Relaxed structures from a DFT study of cyclo[C(CC)CHCHCHCH] adsorbed on Mo(110) precovered with 10.7 O per nm²

They can include metastable forms and reference structures, such as a clean host or a free molecule. Learned potentials proposed many of the starting structures, and made any amorphous part.

A slab (C7H4Mo64O12), relaxed in rev-vdW-DF2 with the first 32 atoms held:
87
Lattice="10.9074 0 0 -3.6358 10.2836 0 0 0 25" pbc="T T F"
Mo 0 0 6
Mo 2.727 0 6
Mo 5.454 0 6
Mo 8.181 0 6
Mo -0.909 2.571 6
Mo 1.818 2.571 6
Mo 4.545 2.571 6
Mo 7.272 2.571 6
Mo -1.818 5.142 6
Mo 0.909 5.142 6
Mo 3.636 5.142 6
Mo 6.363 5.142 6
Mo -2.727 7.713 6
Mo 0 7.713 6
Mo 2.727 7.713 6
Mo 5.454 7.713 6
Mo 0.909 1.285 8.226
Mo 3.636 1.285 8.226
Mo 6.363 1.285 8.226
Mo 9.089 1.285 8.226
Mo 0 3.856 8.226
Mo 2.727 3.856 8.226
Mo 5.454 3.856 8.226
Mo 8.181 3.856 8.226
Mo -0.909 6.427 8.226
Mo 1.818 6.427 8.226
Mo 4.545 6.427 8.226
Mo 7.272 6.427 8.226
Mo -1.818 8.998 8.226
Mo 0.909 8.998 8.226
Mo 3.636 8.998 8.226
Mo 6.363 8.998 8.226
Mo 1.852 2.561 10.443
Mo 3.711 5.145 10.433
Mo 6.448 5.157 10.439
Mo 0.009 7.706 10.445
Mo 2.725 7.707 10.449
Mo 5.458 7.71 10.446
Mo 5.416 0.006 10.531
Mo 10.836 -0.001 10.45
Mo 4.599 2.542 10.494
Mo 7.325 2.541 10.509
Mo -0.861 2.554 10.469
Mo -1.737 5.129 10.453
Mo 0.981 5.143 10.456
Mo -2.7 7.726 10.467
Mo -0.953 10.282 10.506
Mo 4.507 10.261 10.457
Mo 3.147 3.904 12.627
Mo 5.87 3.884 12.649
Mo 7.401 6.32 12.643
Mo 0.62 1.163 12.671
Mo 8.639 3.829 12.727
Mo 0.419 3.897 12.684
Mo -0.806 6.399 12.716
Mo 1.964 6.381 12.709
Mo 4.685 6.374 12.705
Mo -1.955 8.92 12.65
Mo 0.822 8.901 12.682
Mo 3.568 8.857 12.687
Mo 6.318 8.863 12.67
Mo 8.6 1.135 12.81
Mo 3.222 1.277 12.815
Mo 5.903 1.269 13.012
C -0.89 2.526 13.712
O 1.86 2.617 13.661
O 4.555 2.692 13.734
O 7.217 2.688 13.747
O 4.457 0.198 13.945
O 0.568 5.472 13.909
O 3.31 5.456 13.913
O 6.054 5.489 13.9
O 8.714 5.489 13.91
O -0.616 8.05 13.871
O 2.146 8.014 13.906
O 4.92 7.998 13.907
O 7.251 0.154 13.95
C 10.087 1.318 14.354
H 6.51 8.772 14.94
C 7.464 9.324 14.862
C 0.183 0.518 14.964
C -2.378 8.881 15.7
C 1.273 0.881 15.823
H -2.127 7.839 15.885
H 1.558 1.902 16.066
C -1.732 9.998 16.26
H -0.859 9.957 16.909

A slab (C7H4Mo64O12), relaxed in rev-vdW-DF2 with the first 32 atoms held:
87
Lattice="10.9074 0 0 -3.6358 10.2836 0 0 0 25" pbc="T T F"
Mo 0 0 6
Mo 2.727 0 6
Mo 5.454 0 6
Mo 8.181 0 6
Mo -0.909 2.571 6
Mo 1.818 2.571 6
Mo 4.545 2.571 6
Mo 7.272 2.571 6
Mo -1.818 5.142 6
Mo 0.909 5.142 6
Mo 3.636 5.142 6
Mo 6.363 5.142 6
Mo -2.727 7.713 6
Mo 0 7.713 6
Mo 2.727 7.713 6
Mo 5.454 7.713 6
Mo 0.909 1.285 8.226
Mo 3.636 1.285 8.226
Mo 6.363 1.285 8.226
Mo 9.089 1.285 8.226
Mo 0 3.856 8.226
Mo 2.727 3.856 8.226
Mo 5.454 3.856 8.226
Mo 8.181 3.856 8.226
Mo -0.909 6.427 8.226
Mo 1.818 6.427 8.226
Mo 4.545 6.427 8.226
Mo 7.272 6.427 8.226
Mo -1.818 8.998 8.226
Mo 0.909 8.998 8.226
Mo 3.636 8.998 8.226
Mo 6.363 8.998 8.226
Mo 7.296 2.535 10.441
Mo 1.828 2.582 10.414
Mo 4.58 2.575 10.448
Mo 3.62 5.14 10.437
Mo 5.45 7.639 10.408
Mo 2.749 0.02 10.474
Mo -0.899 2.576 10.509
Mo -1.786 5.131 10.456
Mo 0.879 5.148 10.509
Mo 6.385 5.121 10.456
Mo -2.717 7.702 10.482
Mo 0.005 7.744 10.466
Mo 2.763 7.693 10.479
Mo 4.594 10.228 10.483
Mo -3.607 10.271 10.47
Mo 1.846 10.274 10.471
Mo 5.45 3.737 12.617
Mo 2.76 3.868 12.626
Mo 6.301 8.675 12.606
Mo 9.237 1.12 12.735
Mo 6.464 1.164 12.695
Mo 3.733 1.289 12.707
Mo 1.06 1.518 12.669
Mo 8.073 3.629 12.674
Mo 7.384 6.265 12.68
Mo 1.919 6.449 12.702
Mo -0.773 6.71 12.707
Mo 1.043 9.024 12.696
Mo 4.641 6.253 12.793
Mo 3.739 8.909 12.776
Mo -1.882 9.22 12.862
Mo -0.232 4.106 13.074
O 8.991 5.219 13.62
C 10.774 0.051 13.696
O 7.753 0.278 13.921
O 5.027 0.357 13.916
O 6.692 2.824 13.899
O 9.427 2.758 13.922
O 4.057 2.954 13.858
O 1.265 3.12 13.851
O 3.111 5.398 13.889
O 2.328 8.064 13.939
O -0.462 8.293 13.911
O 2.36 0.628 13.952
O 0.489 5.746 13.967
C 7.572 9.211 14.37
C 6.782 8.124 14.814
C 5.324 8.149 14.861
C 7.22 6.742 14.955
C 6.039 5.94 15.088
C 4.893 6.79 15.075
H 4.762 9.018 15.207
H 8.204 6.457 15.322
H 6.029 4.893 15.392
H 3.925 6.522 15.486

A slab (C7H4Mo64O12), relaxed in rev-vdW-DF2 with the first 32 atoms held:
87
Lattice="10.9074 0 0 -3.6358 10.2836 0 0 0 25" pbc="T T F"
Mo 0 0 6
Mo 2.727 0 6
Mo 5.454 0 6
Mo 8.181 0 6
Mo -0.909 2.571 6
Mo 1.818 2.571 6
Mo 4.545 2.571 6
Mo 7.272 2.571 6
Mo -1.818 5.142 6
Mo 0.909 5.142 6
Mo 3.636 5.142 6
Mo 6.363 5.142 6
Mo -2.727 7.713 6
Mo 0 7.713 6
Mo 2.727 7.713 6
Mo 5.454 7.713 6
Mo 0.909 1.285 8.226
Mo 3.636 1.285 8.226
Mo 6.363 1.285 8.226
Mo 9.089 1.285 8.226
Mo 0 3.856 8.226
Mo 2.727 3.856 8.226
Mo 5.454 3.856 8.226
Mo 8.181 3.856 8.226
Mo -0.909 6.427 8.226
Mo 1.818 6.427 8.226
Mo 4.545 6.427 8.226
Mo 7.272 6.427 8.226
Mo -1.818 8.998 8.226
Mo 0.909 8.998 8.226
Mo 3.636 8.998 8.226
Mo 6.363 8.998 8.226
Mo -0.834 2.579 10.436
Mo 1.893 2.566 10.42
Mo 4.63 2.582 10.438
Mo 7.348 2.567 10.426
Mo -1.813 5.146 10.448
Mo 0.911 5.14 10.444
Mo 3.646 5.138 10.436
Mo -3.604 10.264 10.442
Mo 6.372 5.162 10.479
Mo -0.036 7.722 10.52
Mo 2.706 7.678 10.453
Mo 5.383 7.709 10.505
Mo 8.122 7.716 10.525
Mo -0.857 10.248 10.493
Mo 1.864 10.249 10.499
Mo 4.596 10.261 10.474
Mo 1.315 1.322 12.615
Mo 4.026 1.313 12.637
Mo 9.51 1.341 12.639
Mo 5.579 3.781 12.64
Mo 6.769 1.302 12.666
Mo 0.16 3.812 12.686
Mo 2.859 3.79 12.662
Mo 8.297 3.814 12.685
Mo -0.974 6.336 12.671
Mo 1.767 6.309 12.681
Mo 4.511 6.303 12.821
Mo 7.191 6.345 12.756
Mo 3.091 8.898 12.792
Mo 6.004 8.865 12.773
Mo -2.271 8.997 12.825
Mo 0.414 8.986 13.021
O 0.01 0.085 13.671
O 2.712 0.124 13.743
O 5.388 0.127 13.733
C 8.172 0.07 13.674
O 1.49 2.873 13.889
O 4.228 2.924 13.879
O 6.899 2.919 13.886
O 9.669 2.897 13.879
O 3.018 5.331 13.898
O 0.346 5.449 13.884
O 8.581 5.385 13.861
O -1.021 7.913 13.951
O 1.771 7.883 13.961
C 4.474 9.234 14.414
C 4.695 6.859 15.034
C 5.259 8.197 14.952
C 6.688 8.094 15.124
C 5.786 5.947 15.176
C 6.99 6.711 15.267
H 5.705 4.894 15.447
H 3.681 6.684 15.386
H 7.36 8.914 15.366
H 7.942 6.331 15.621

A slab (C7H4Mo64O12), relaxed in rev-vdW-DF2 with the first 32 atoms held:
87
Lattice="10.9074 0 0 -3.6358 10.2836 0 0 0 25" pbc="T T F"
Mo 0 0 6
Mo 2.727 0 6
Mo 5.454 0 6
Mo 8.181 0 6
Mo -0.909 2.571 6
Mo 1.818 2.571 6
Mo 4.545 2.571 6
Mo 7.272 2.571 6
Mo -1.818 5.142 6
Mo 0.909 5.142 6
Mo 3.636 5.142 6
Mo 6.363 5.142 6
Mo -2.727 7.713 6
Mo 0 7.713 6
Mo 2.727 7.713 6
Mo 5.454 7.713 6
Mo 0.909 1.285 8.226
Mo 3.636 1.285 8.226
Mo 6.363 1.285 8.226
Mo 9.089 1.285 8.226
Mo 0 3.856 8.226
Mo 2.727 3.856 8.226
Mo 5.454 3.856 8.226
Mo 8.181 3.856 8.226
Mo -0.909 6.427 8.226
Mo 1.818 6.427 8.226
Mo 4.545 6.427 8.226
Mo 7.272 6.427 8.226
Mo -1.818 8.998 8.226
Mo 0.909 8.998 8.226
Mo 3.636 8.998 8.226
Mo 6.363 8.998 8.226
Mo 7.3 2.528 10.433
Mo -1.779 5.116 10.444
Mo 3.627 5.142 10.441
Mo 5.452 7.62 10.401
Mo 4.571 10.211 10.447
Mo 2.731 0.048 10.469
Mo 5.48 0 10.465
Mo -0.878 2.529 10.477
Mo 1.794 2.582 10.489
Mo 4.569 2.587 10.46
Mo 6.399 5.105 10.456
Mo 0.88 5.166 10.516
Mo -2.716 7.694 10.481
Mo 2.754 7.702 10.471
Mo -0.004 7.76 10.476
Mo -3.611 10.245 10.455
Mo 9.152 0.953 12.644
Mo 8.207 3.584 12.62
Mo 5.523 3.739 12.63
Mo 6.334 8.644 12.598
Mo 6.45 1.176 12.696
Mo 3.692 1.336 12.697
Mo 2.808 3.926 12.651
Mo 7.42 6.227 12.678
Mo 1.936 6.51 12.708
Mo -0.807 6.826 12.742
Mo 1.042 9.084 12.707
Mo 4.67 6.253 12.792
Mo 3.738 8.882 12.754
Mo -1.869 9.327 12.841
Mo 0.806 1.725 12.945
Mo -0.09 4.308 12.959
O 9.053 5.203 13.609
C 10.761 0.019 13.686
O 9.86 2.635 13.666
O 7.705 0.246 13.926
O 4.993 0.412 13.915
O 2.276 0.775 13.946
O 6.799 2.829 13.881
O 4.108 3.003 13.863
O 3.138 5.459 13.896
O -0.465 8.404 13.928
O 1.348 3.355 13.955
O 0.503 5.911 14
O 2.322 8.115 13.954
C 7.598 9.191 14.356
C 6.825 8.093 14.802
C 7.258 6.709 14.942
C 5.368 8.127 14.863
C 6.069 5.916 15.084
C 4.931 6.775 15.088
H 4.808 9.004 15.193
H 8.236 6.416 15.318
H 6.056 4.871 15.394
H 3.965 6.516 15.507

A slab (C7H4Mo64O12), relaxed in rev-vdW-DF2 with the first 32 atoms held:
87
Lattice="10.9074 0 0 -3.6358 10.2836 0 0 0 25" pbc="T T F"
Mo 0 0 6
Mo 2.727 0 6
Mo 5.454 0 6
Mo 8.181 0 6
Mo -0.909 2.571 6
Mo 1.818 2.571 6
Mo 4.545 2.571 6
Mo 7.272 2.571 6
Mo -1.818 5.142 6
Mo 0.909 5.142 6
Mo 3.636 5.142 6
Mo 6.363 5.142 6
Mo -2.727 7.713 6
Mo 0 7.713 6
Mo 2.727 7.713 6
Mo 5.454 7.713 6
Mo 0.909 1.285 8.226
Mo 3.636 1.285 8.226
Mo 6.363 1.285 8.226
Mo 9.089 1.285 8.226
Mo 0 3.856 8.226
Mo 2.727 3.856 8.226
Mo 5.454 3.856 8.226
Mo 8.181 3.856 8.226
Mo -0.909 6.427 8.226
Mo 1.818 6.427 8.226
Mo 4.545 6.427 8.226
Mo 7.272 6.427 8.226
Mo -1.818 8.998 8.226
Mo 0.909 8.998 8.226
Mo 3.636 8.998 8.226
Mo 6.363 8.998 8.226
Mo 1.871 2.58 10.432
Mo 7.342 2.58 10.445
Mo 3.625 5.14 10.45
Mo 5.413 7.693 10.42
Mo 8.141 7.709 10.437
Mo -3.613 10.26 10.438
Mo -0.833 2.548 10.471
Mo 4.602 2.55 10.468
Mo 0.915 5.145 10.463
Mo 6.371 5.129 10.472
Mo -1.792 5.155 10.472
Mo 0 7.713 10.467
Mo 2.703 7.728 10.538
Mo 1.875 10.236 10.504
Mo 4.589 10.248 10.511
Mo -0.87 10.263 10.46
Mo 3.934 1.263 12.613
Mo 7.218 6.321 12.649
Mo -1.953 8.977 12.565
Mo 9.455 1.204 12.733
Mo 1.259 1.423 12.671
Mo 6.718 1.374 12.654
Mo 0.107 3.811 12.723
Mo 2.88 3.834 12.703
Mo 5.565 3.815 12.739
Mo 8.323 3.754 12.693
Mo -0.996 6.347 12.677
Mo 4.471 6.288 12.667
Mo 1.732 6.353 12.742
Mo 6.122 8.697 12.745
Mo 0.645 8.877 12.822
Mo 3.303 9.081 13.064
C -3.561 10.243 13.607
O 5.384 0.149 13.71
O 7.969 0.341 13.872
O 4.183 2.826 13.882
O 1.479 2.903 13.936
O 6.917 2.935 13.935
O 9.639 2.852 13.904
O 0.312 5.44 13.907
O 3.075 5.44 13.93
O 8.524 5.426 13.857
O 5.848 5.469 13.891
O 4.698 7.951 13.88
O 2.015 7.908 13.99
C 7.555 9.057 14.309
C -2.123 8.684 14.922
C -0.926 9.554 14.887
H 2.628 0.361 14.953
C -1.748 7.493 15.627
C 0.099 8.844 15.583
H 8.498 6.654 15.818
H 1.068 9.258 15.842
C -0.415 7.603 16.017
H 0.151 6.842 16.549

A slab (Mo64O12), relaxed in rev-vdW-DF2 with the first 32 atoms held:
76
Lattice="10.9074 0 0 -3.6358 10.2836 0 0 0 25" pbc="T T F"
Mo 0 0 6
Mo 2.727 0 6
Mo 5.454 0 6
Mo 8.181 0 6
Mo -0.909 2.571 6
Mo 1.818 2.571 6
Mo 4.545 2.571 6
Mo 7.272 2.571 6
Mo -1.818 5.142 6
Mo 0.909 5.142 6
Mo 3.636 5.142 6
Mo 6.363 5.142 6
Mo -2.727 7.713 6
Mo 0 7.713 6
Mo 2.727 7.713 6
Mo 5.454 7.713 6
Mo 0.909 1.285 8.226
Mo 3.636 1.285 8.226
Mo 6.363 1.285 8.226
Mo 9.089 1.285 8.226
Mo 0 3.856 8.226
Mo 2.727 3.856 8.226
Mo 5.454 3.856 8.226
Mo 8.181 3.856 8.226
Mo -0.909 6.427 8.226
Mo 1.818 6.427 8.226
Mo 4.545 6.427 8.226
Mo 7.272 6.427 8.226
Mo -1.818 8.998 8.226
Mo 0.909 8.998 8.226
Mo 3.636 8.998 8.226
Mo 6.363 8.998 8.226
Mo -2.69 7.681 10.44
Mo 5.487 7.693 10.447
Mo -3.629 10.273 10.445
Mo 7.284 2.536 10.469
Mo -0.914 2.583 10.486
Mo 1.811 2.574 10.453
Mo 4.557 2.555 10.479
Mo -1.766 5.106 10.456
Mo 0.889 5.141 10.515
Mo 3.645 5.145 10.468
Mo 6.403 5.118 10.458
Mo 0.019 7.716 10.466
Mo 2.768 7.699 10.469
Mo -0.902 10.273 10.482
Mo 1.836 10.268 10.482
Mo 4.571 10.257 10.459
Mo 0.937 1.383 12.616
Mo 5.421 3.716 12.649
Mo 7.364 6.33 12.575
Mo 6.489 8.864 12.564
Mo 6.435 1.12 12.73
Mo 9.206 1.145 12.716
Mo 3.703 1.262 12.738
Mo 8.04 3.632 12.699
Mo 2.725 3.849 12.684
Mo 4.674 6.289 12.665
Mo 1.93 6.434 12.724
Mo -0.774 6.677 12.717
Mo 3.793 8.868 12.73
Mo 1.06 9.002 12.716
Mo -1.809 9.132 12.687
Mo -0.265 4.074 13.104
O 8.865 5.302 13.635
O 1.219 3.006 13.819
O 7.866 0.163 13.897
O 5.006 0.334 13.949
O 2.196 0.464 13.868
O 6.678 2.793 13.91
O 4.024 2.91 13.888
O 3.294 5.495 13.877
O 2.393 8.049 13.918
O -0.478 8.268 13.91
O 9.423 2.744 13.955
O 0.492 5.685 13.982
